Calculated properties

Si dangling bond (backed by three N) with the Si replaced by As, near the interface of Si3N4 on the polar faces of Al0.25Ga0.75N, 1.0 Å into the amorphous Si3N4 from interface 2, the N face, (000-1), of Al0.25Ga0.75N against Si3N4 | r²SCAN (remark: one site in one model; shallow levels aren't counted; includes a wider rearrangement of the stack) | energetically favoured charge state with E_F at the top of the Al0.25Ga0.75N valence band: 1 e | q (E_F at Al0.25Ga0.75N CBM): -1 e
RuSi (Pm-3m), under a constant hydrostatic tension of 2 GPa, in tension along [111], other stresses relaxed, stress and strain counted from the hydrostatic state | RPBE (remark: past the first instability in r2SCAN) | true stress σ at a tensile strain of 7.5%: 11.0 GPa | true stress σ at a tensile strain of 10%: 13.3 GPa | true stress σ at a tensile strain of 12.5%: 14.9 GPa | true stress σ at a tensile strain of 15%: 16.0 GPa | true stress σ at a tensile strain of 17.5%: 16.6 GPa | true stress σ at a tensile strain of 20%: 17.0 GPa
amorphous HfO2 with 6.7 F per nm², Cl atom (bonded to Ti, and to Hf of the surface) of intact adsorbed TiCl4, coverage 0.84 per nm² | r2SCAN on r2SCAN+rVV10 geometries (remark: one small patch, and a learned potential made the glass; the surface is metastable, as it has a lower form; a bond of the surface opens) | net Bader charge of the chlorine atom in the ground state: -0.60 e | Bader atomic charge q(Cl) in the core-hole final state, hole charge counted: 0.04 e | number of electrons gained by the adsorbate on core-hole formation from Bader analysis, which overestimates the charge transfer: 0.17
AlN(10-10) with 1.1 × 10¹⁴ OH cm⁻² replaced by Br, starting from one OH per top Al and one H per top N, 0.93 nm² cell | r2SCAN+rVV10 (remark: the starting surface has a lower form) | broken backbonds per supercell: 0
surface dissociation of adsorbed H2 to 2 adsorbed H atoms on the aluminum-terminated (10-11) facet of Ni2Al3 | optB88-vdW//rev-vdW-DF2 (remark: the same calculation in rev-vdW-DF2 missed its lab check) | E_a from the adsorbed reactant: 0.26 eV | apparent activation energy relative to the gas-phase reactant: 0.20 eV
tetragonal rutile SnO2, manganese substitutional on tin (Mn_Sn), neutral, 3 unpaired electrons, 1e20 defects/cm³, averaged over directions | r2SCAN + T-matrix and Boltzmann transport (remark: this method missed its lab check; leaves out scattering by the defect's spin or reorientation) | lattice thermal conductivity κ_L at 200 K: 64.4 W/m·K | lattice thermal conductivity κ_L at 400 K: 29.8 W/m·K | lattice thermal conductivity κ_L at 600 K: 19.4 W/m·K
a free-standing (0001) film of 6 cation layers cut from hexagonal (P-3m1) La2O3, indexed on a 3.9 × 3.9 × 6.1 Å cell, 2×2 cell, bare, doped with 1 Hf for La and 1 N for O per 53 Å² cell, dopants in the second cation layer | LDA on r2SCAN+rVV10 geometries (remark: the same calculation in r2SCAN+rVV10 missed its lab check) | segregation energy from the film's middle (negative if favorable): -0.407 eV per Hf
N vacancy complexed with added fluorine near the interface of a Si2N2O film with its Si(001) substrate, 0.2 Å into the Si from interface 1 | HISS (remark: one site in one model; one charge is only metastable; the same calculation in HSE06 missed its lab check) | ε(0/-1) − E_VBM, Si: 2.20 eV | ε(0/-2) − E_VBM, Si: 2.07 eV | ε(-1/-2) − E_VBM, Si: 1.93 eV
zinc-blende GaAs (F-43m), interstitial W, charge +1, spin 1/2, about C3v symmetry, nucleus: As with 4 Ga at 2.46 to 2.50 Å and 1 W at 2.89 Å, 2.89 Å from the atom with the most spin, mean of 3 alike | PBEsol on HSE06 geometries (remark: the isotropic part lacks core polarization; in a test radical the isotropic part was over 25% off the all-electron value) | isotropic hyperfine coupling to arsenic-75: -3.18 MHz | b(⁷⁵As) (anisotropic hf term, A∥ = a + 2b): -2.35 MHz
substitutional chlorine impurity (Cl_O) in an amorphous oxide of Ga and Zn in the atomic ratio 2:1, at an O site originally bonded to Ga at 1.84 Å, Ga at 1.86 Å, Ga at 1.87 Å | HSE06 (relaxed in HSE06) (remark: a learned potential made the glass; not checked against measurements; one site in one model) | Fermi level, counted upwards from the conduction band minimum, at which the ion takes two electrons and parts into a neutral O vacancy and a distant ion (charge +1): -0.62 eV
Be-doped InSb (F-43m, 9.0×10²⁰ cm⁻³, 6.25% of In sites substituted), periodic array of neutral dopants, at the undoped r2SCAN+rVV10 lattice, no spin-orbit coupling | LAK on r2SCAN geometries (remark: the same calculation in HSE06 missed its lab check) | increase in the optical absorption threshold energy: 0.617 eV | m*_opt (holes): 0.416 m₀ | unscreened Drude plasma energy: 1.73 eV
Pb-doped Sr4Ti3O10 (Ruddlesden-Popper phase, 1 Sr replaced per 2 formula units), stress-free, space group P1 | GGA-PBEsol (remark: not checked against measurements) | calculated band gap E_g: 1.4 eV
Nb2N (P-31m, No. 162), rhodium substitutional on nitrogen (Rh_N), the lowest of the inequivalent sites, rich limits set by the pure elements or spontaneous vacancies, ignoring other compounds | r²SCAN (remark: not checked against measurements) | heat of solution of bulk rhodium at the Nb-rich limit: 3.35 eV | heat of solution of bulk rhodium at the N-rich limit: 6.50 eV
splitting of surface-bound SiH4 into adsorbed SiH3 and one hydrogen adatom on the silicon-terminated (10-12) face of NbSi2 precovered with 16.9 niobium atoms per square nanometer, 1.53 nm² cell | RPBE//rev-vdW-DF2 (remark: the surface itself rearranges; the layer rearranges into a lower form than its reference; an adsorbed state may be short-lived; it may split as it lands; counts from the reactant's rearranged layer; the layer is metastable) | E_a from the adsorbed reactant: 0.00 eV
a-InGaZnO4 (6.9 OH/nm²), surface Zn atom (bonded to 4 O; 2.6 Å below the adsorbate-free surface's top heavy atom) beside the adsorbed product of the step O-H* + O-ZrCl3* → (O)2ZrCl2* + HCl (earlier: ZrCl4 binds at O-H and loses Cl as HCl), coverage 0.86 per nm² | r2SCAN ΔSCF on r2SCAN+rVV10 geometries (remark: its lab check passed, but had no case like this; one small patch, and a learned potential made the glass; the surface is metastable, as it has a lower form; the product may have lower forms) | Zn 2p3/2 relative binding energy (substrate line set to zero): 0.18 eV | initial-state contribution to the Zn 2p3/2 core-level shift relative to the substrate peak: 0.00 eV | relaxation contribution to the Zn 2p3/2 chemical shift with respect to the substrate peak: 0.18 eV
the reaction CHCCHCO* → CHCCH* + CO* on Rh(100) | r2SCAN+rVV10//rev-vdW-DF2 (remark: the same calculation in rev-vdW-DF2 missed its lab check) | E_a from the adsorbed reactant: 0.65 eV | apparent activation energy relative to the gas-phase reactant: -4.37 eV
V2N (P-31m, No. 162), germanium substitutional on nitrogen (Ge_N), the lowest of the inequivalent sites | r²SCAN | Ge Bader charge: -1.29 e | Ge magnetic moment: 0 μ_B | trace of the relaxation volume tensor: 15.7 Å^3 | nearest Ge–V separation: 2.28 angstrom | nearest Ge–N separation: 2.90 angstrom
Al(C2H5)3F adsorbed on Al-terminated D023-ZrAl3(110) | rev-vdW-DF2 | net QTAIM charge on the adsorbate: -0.98 e | adsorption-induced work function change at a coverage of one adsorbate per 1.47 nm²: 0.17 eV | maximum harmonic vibrational wavenumber of the adsorbate: 3004 cm^-1
calcium and niobium co-doped HfO2, antipolar orthorhombic phase (Pbca), at 6.25% and 12.5% of cation sites, respectively, stress-free, one quasi-random Hf26Nb4Ca2O64 cell | r2SCAN+rVV10 | mean Bader charge on Nb atoms: 2.87 e | mean Bader charge on Hf atoms: 2.73 e | mean Bader charge on Ca atoms: 1.58 e | mean Bader charge on O atoms: -1.34 e
a-InGaZnO (In:Ga:Zn = 1:1:4), O atom (neighbours Ga at 1.87 Å (which has 4 O), Ga at 1.91 Å (5 O), Zn at 2.02 Å (4 O)), defect-free, quenched sample 6, 1 eV broadening, energy scale calibrated to ZnO's measured peak | r2SCAN with a full core hole (remark: not checked against measurements; a learned potential made the glass) | O K-edge absorption cross section at the 1st of 2 peaks: 1.20 Mb | cross section at the 2nd of 2 maxima in the O K-edge NEXAFS: 0.52 Mb
amorphous In-Ga-O with In:Ga = 3:1, O atom (bonded to 2 In and 1 Ga at 1.82 to 2.26 Å), defect-free, quenched sample 6 | r²SCAN (remark: such values missed their lab check; a learned potential made the glass) | C_Q (e²qQ/h) of ¹⁷O: 4.94 MHz | quadrupolar asymmetry: 0.60
I adatom on Cl-precovered, Si-terminated NiSi2(111) (8.7 Cl/nm²), 1.15 nm² cell | r2SCAN+rVV10//rev-vdW-DF2 (remark: the same calculation in rev-vdW-DF2 missed its lab check on clean surfaces; the surface itself rearranges; the layer rearranges into a higher form than its reference, and a lower one may exist) | adsorption energy, with more negative values meaning stronger binding: -1.17 eV | adsorption energy relative to that on the clean surface (positive = destabilized): 1.42 eV
Mo at the Σ5(001) twist GB in fcc Ir, substituting for Ir, 1.35 solute atoms per nm² | PBEsol + SOC + Landauer transport (remark: the same calculation in r2SCAN missed its lab check on pure metals' clean boundaries; may not be converged) | ΔRA relative to the clean boundary: 0.053 fΩ m² | specific resistance (resistance × area): 0.664 fΩ m² | mean electron reflectivity: 56.1 % | Landauer–Büttiker conductance per unit area: 0.8444 ×10¹⁵ S/m²
gaseous MoOCl3, name: trichlorooxomolybdenum | binary-encounter-Bethe (BEB) theory on G0W0 levels//ωB97X-D3(BJ) (remark: not checked against measurements) | electron-impact TICS at 70 eV: 15.7 Å² | electron-impact TICS at 100 eV: 15.3 Å² | electron-impact TICS at 200 eV: 12.2 Å² | electron-impact TICS at 500 eV: 7.18 Å² | electron-impact TICS at 1000 eV: 4.36 Å²